Calculated properties

Task: estimate the optPBE-vdW result for La4SnSiGe4 [P4/m].
Answer: E_f -0.72 eV per atom

Q: What does LDA give for Ba2GeO4 [I4/mmm] (remark: doubtful: it includes the strain energy of another functional's geometry)?
A: The E_f is -2.77 eV per atom.

Task: estimate the WC result for tetragonal Zr4NbN4 [I4/m] (remark: doubtful: it includes the strain energy of another functional's geometry).
Answer: E_f -1.70 eV per atom

Task: estimate the mBEEF result for tetragonal LaYSc2O6 [P4/mmm].
Answer: E_f -3.48 eV per atom

Task: estimate the PBEsol result for tetragonal IrPtNi2Al4 [I4mm].
Answer: E_f -0.79 eV per atom

Task: estimate the PBEsol result for BaRu2Ga5 [Immm].
Answer: E_f -0.34 eV per atom

Q: What does MACE-MPA-0 (machine-learned potential) give for L12 TaIr3 [Pm-3m]?
A: The E_f is -0.68 eV per atom.

Q: What does RPA@r²SCAN give for RhIn2 [I4/mcm]?
A: The E_f is -0.39 eV per atom.

Task: estimate the PBEsol result for orthorhombic Hf2Zr4MnSn2 [Amm2].
Answer: E_f -0.38 eV per atom

Task: estimate the BEEF-vdW result for LaTiFe2Ge2 [P-3m1].
Answer: E_f -0.55 eV per atom

Q: What does BEEF-vdW give for orthorhombic BaPb2Hf3O9 [Cmmm]?
A: The E_f is -2.91 eV per atom.

Q: What does BEEF-vdW give for tetragonal AgCu [P4/mmm]?
A: The E_f is 0.10 eV per atom.